Compound; Space group; Case; Theory; Remark; Result
YFe3Al2; P6/mmm, hexagonal; -; r2SCAN meta-GGA; -; "density ρ 5.47 g/cm³; energy relative to the most stable decomposition products 69 meV per atom; E_coh 4.44 eV/atom; density of states at the Fermi energy 0.51 per eV per atom"
strontium orthoborate; R-3c, rhombohedral; -; r²SCAN+rVV10; -; total magnetic moment per atom 0.00 μB per atom
HfWO4; P-421m; -; r2SCAN meta-GGA; -; bulk modulus B_0 257 GPa
Bi2Sn2O5; P21, monoclinic; -; r²SCAN+rVV10; -; "density ρ 8.17 g/cm³; energy relative to the most stable decomposition products 63 meV per atom; E_coh 4.42 eV/atom; density of states at the Fermi energy 0.07 per eV per atom"
CoMoF5; I-4, tetragonal; -; r²SCAN+U; -; "shear modulus G 16 GPa; tensile modulus 42 GPa"
NbCrPt5; Amm2, orthorhombic; -; r2SCAN meta-GGA; -; "density ρ 17.50 g/cm³; energy relative to the most stable decomposition products 14 meV per atom; E_coh 6.05 eV/atom; density of states at the Fermi energy 0.53 per eV per atom"
Sr3LaTa3Nb6Te3O36; P-3m1; -; r2SCAN meta-GGA; -; total magnetic moment per atom 0.00 μB per atom
BN2; Pa-3, cubic; -; r2SCAN meta-GGA; -; volume per atom 5.9 Å³/atom
TiVZn4; F-43m, cubic; j: 0.45, double counting: fixed, bands: r2scan, kelvin: 600; r²SCAN+DMFT at 600 K with J = 0.45 eV and a fixed double counting; -; smaller of the magnetic-ion shares of the valence and conduction band edge states in DMFT, taken as 0 when no gap exists or a wide band sets it 0.00 %
Cs2KCr3H12; Pmna, orthorhombic; -; r2SCAN meta-GGA; -; "shear modulus G 15 GPa; tensile modulus 38 GPa"
Mg3TiSe5; P21/m, monoclinic; -; r²SCAN+rVV10; -; "density ρ 4.45 g/cm³; energy relative to the most stable decomposition products 32 meV per atom; E_coh 4.04 eV/atom"
CoSnF4; P2/c, monoclinic; -; r²SCAN+U+rVV10; -; volume per atom 14.0 Å³/atom
DyFe6Ga6; Immm; -; r2SCAN meta-GGA; 4f moments left out; "maximum atomic magnetic moment μ_max 2.45 μ_B; spontaneous magnetization 0.83 T; abs(P(E_F)) 47 %; energy gain of the FM state over the most stable alternative spin configuration 28 meV per magnetic atom"
TlCu3O6; Cmmm; -; r²SCAN+U; -; "shear modulus G 60 GPa; tensile modulus 162 GPa"
FeVO3; P-1, triclinic; -; r²SCAN+U; -; volume per atom 11.1 Å³/atom
RbKAg2(NO3)2F2; Imm2, orthorhombic; -; r2SCAN meta-GGA; -; total magnetic moment per atom 0.00 μB per atom